{"formula": "ordered Na0.5Li0.5MgI3", "sg": "#8", "xc": "r2SCAN meta-GGA", "density [g/cm³]": 3.695, "mean NN distance [angstrom]": 2.785, "lattice parameter a [angstrom]": 19.61, "b-axis lattice constant [angstrom]": 4.474, "length of lattice vector c [angstrom]": 8.802, "∠(a, c) of the conventional cell [deg]": 102.1}
{"formula": "TiZr3SSe7", "sg": "P3m1", "xc": "r2SCAN+D3(BJ)", "remark": "without LO-TO splitting", "maximum zone-center phonon frequency (no LO-TO splitting) [cm-1]": 326}